Computed values

Within HSE06 on r2SCAN geometries, the Shockley partial of 30° character in cubic InP (No. 216) (Burgers vector 1/6⟨112⟩, line along ⟨110⟩, glide plane (111), core structure: glide set, with its core atoms paired along the line, dipole array with cores 20 Å apart) (remark: this method missed its lab check) is found to have a HOMO position above bulk E_v, both cores considered, bulk bandgap 1.36 eV of 0.55 eV and a lowest unoccupied level relative to the bulk VBM (over both cores, bulk band gap 1.36 eV) of 1.32 eV.

The Shockley partial of 90° character in cubic GaP (No. 216) (Burgers vector 1/6⟨112⟩, line along ⟨110⟩, glide plane (111), core structure: glide set, with the single-period reconstruction, dipole array with cores 19 Å apart) was studied in DFT (r2SCAN) (remark: the same calculation in HSE06 missed its lab check; the cell has little or no gap, so it may not be converged), where its HOMO position above bulk E_v, both cores considered, bulk bandgap 1.85 eV equals 0.59 eV and its lowest unoccupied level relative to the bulk VBM (over both cores, bulk band gap 1.85 eV) equals 0.64 eV.

Within DFT (r2SCAN), the 30° Shockley partial in AlSb (F-43m) (Burgers vector 1/6⟨112⟩, line along ⟨110⟩, glide plane (111), core structure: glide set, with its core atoms paired along the line, dipole array with cores 21 Å apart) (remark: the same calculation in HSE06 missed its lab check) is found to have a HOMO position above bulk E_v, both cores considered, bulk bandgap 1.52 eV of 0.14 eV and a lowest unoccupied level relative to the bulk VBM (over both cores, bulk band gap 1.52 eV) of 1.00 eV.

The perfect dislocation with an angle of 60° between Burgers vector and line direction in cubic AlAs (No. 216) (Burgers vector 1/2⟨110⟩, line along ⟨110⟩, glide plane (111), core structure: glide set, with a 5/7 ring and a single period, dipole array with cores 20 Å apart) was studied in DFT (r2SCAN) (remark: the same calculation in HSE06 missed its lab check), where its HOMO position above bulk E_v, both cores considered, bulk bandgap 1.81 eV equals 0.40 eV and its lowest unoccupied level relative to the bulk VBM (over both cores, bulk band gap 1.81 eV) equals 1.35 eV.

Within DFT (r2SCAN), the 30° Shockley partial in C (Fd-3m) (Burgers vector 1/6⟨112⟩, line along ⟨110⟩, glide plane (111), core structure: glide set, with its core atoms paired along the line, dipole array with cores 11 Å apart) (remark: the same calculation in HSE06 missed its lab check) is found to have a HOMO position above bulk E_v, bulk bandgap 4.38 eV of 0.07 eV and a LUMO energy above the bulk valence-band edge, with a bulk bandgap of 4.38 eV of 4.16 eV.

Within HSE06 on r2SCAN geometries, the perfect screw dislocation on the (0001) basal plane of hexagonal InN (No. 186) (Burgers vector 1/3⟨11-20⟩, line along ⟨11-20⟩, core structure: shuffle set, in the middle of a six-membered ring, dipole array with cores 17 Å apart) (remark: this method missed its lab check; the cell has little or no gap, so it may not be converged) is found to have a HOMO position above bulk E_v, bulk bandgap 0.68 eV of 0.11 eV and a LUMO energy above the bulk valence-band edge, with a bulk bandgap of 0.68 eV of 0.56 eV.

The perfect dislocation with an angle of 60° between Burgers vector and line direction in cubic ZnS (No. 216) (Burgers vector 1/2⟨110⟩, line along ⟨110⟩, glide plane (111), core structure: glide set, with a 5/7 ring and a single period, dipole array with cores 19 Å apart) was studied in dielectric-dependent r2SCAN hybrid on r2SCAN geometries (remark: the same calculation in HSE06 missed its lab check), where its HOMO position above bulk E_v, both cores considered, bulk bandgap 3.95 eV equals 1.54 eV and its lowest unoccupied level relative to the bulk VBM (over both cores, bulk band gap 3.95 eV) equals 3.17 eV.

Within DFT (r2SCAN), the 90° Shockley partial in BP (F-43m) (Burgers vector 1/6⟨112⟩, line along ⟨110⟩, glide plane (111), core structure: glide set, with the single-period reconstruction, dipole array with cores 16 Å apart) (remark: the same calculation in HSE06 missed its lab check; the cell has little or no gap, so it may not be converged) is found to have a HOMO position above bulk E_v, both cores considered, bulk bandgap 1.42 eV of 0.05 eV and a lowest unoccupied level relative to the bulk VBM (over both cores, bulk band gap 1.42 eV) of 0.10 eV.

Within dielectric-dependent r2SCAN hybrid on r2SCAN geometries, the perfect screw dislocation on the (0001) basal plane of hexagonal AlN (No. 186) (Burgers vector 1/3⟨11-20⟩, line along ⟨11-20⟩, core structure: shuffle set, in the middle of a six-membered ring, dipole array with cores 15 Å apart) (remark: the same calculation in HSE06 missed its lab check) is found to have a HOMO position above bulk E_v, bulk bandgap 6.64 eV of 0.28 eV and a LUMO energy above the bulk valence-band edge, with a bulk bandgap of 6.64 eV of 6.33 eV.

Within HSE06 on r2SCAN geometries, the 90° Lomer dislocation in cubic ZnSe (No. 216) (b = 1/2⟨110⟩, ξ ∥ ⟨110⟩, (001) glide plane, most favourable core geometry identified, periodic array of dipoles with cores spaced 19 Å) (remark: this method missed its lab check; the crystal between the cell's cores is strongly sheared) is found to have a HOMO position above bulk E_v, both cores considered, bulk bandgap 2.42 eV of 1.06 eV and a lowest unoccupied level relative to the bulk VBM (over both cores, bulk band gap 2.42 eV) of 1.98 eV.

Within dielectric-dependent r2SCAN hybrid on r2SCAN geometries, the Shockley partial of 30° character in cubic GaAs (No. 216) (Burgers vector 1/6⟨112⟩, line along ⟨110⟩, glide plane (111), core structure: glide set, with its core atoms paired along the line, dipole array with cores 19 Å apart) (remark: the same calculation in HSE06 missed its lab check) is found to have a HOMO position above bulk E_v, both cores considered, bulk bandgap 1.37 eV of 0.11 eV and a lowest unoccupied level relative to the bulk VBM (over both cores, bulk band gap 1.37 eV) of 1.28 eV.

The Frank partial of interstitial type in InAs (F-43m) (Burgers vector 1/3⟨111⟩, line along ⟨110⟩, fault plane (111), lowest core structure found, dipole array with cores 22 Å apart) was studied in DFT (r2SCAN) (remark: the same calculation in HSE06 missed its lab check; the cell has little or no gap, so it may not be converged; bands overlap or are partly filled), where its HOMO position above bulk E_v, both cores considered, bulk bandgap 0.08 eV equals 0.45 eV and its lowest unoccupied level relative to the bulk VBM (over both cores, bulk band gap 0.08 eV) equals 0.49 eV.